- rock-salt CaSe (space group Fm-3m), +1% biaxial strain in the (001) plane: PBE+D3 energy relative to the unstrained cell 1.969 meV/atom, mean in-plane stress, positive in tension 1.211 GPa
- cubic AsB (space group F-43m, No. 216), +1.2% biaxial strain in the (001) plane: LDA hole mass (harmonic mean over directions) 0.225 m_e
- AlGa2N3 (space group I-4m2, No. 119), +0.5% biaxial strain in the (001) plane: PBEsol lattice constant a 3.172 Å, lattice constant c 13.27 Å, density 5.186 g/cm³, mean distance to the nearest neighbour 1.924 Å, shortest distance from Al to its first shell of neighbours 1.901 Å, longest distance from Al to its first shell of neighbours 1.901 Å
- C (space group Fd-3m), at 8 GPa: PET-OMAD-S (machine-learned potential) (remark: without LO-TO splitting) highest zone-center phonon 1298 cm-1 [measured: C (diamond, Fd-3m) at ambient pressure: highest zone-centre phonon 1332 cm⁻¹ (single crystal, T2g, Raman)]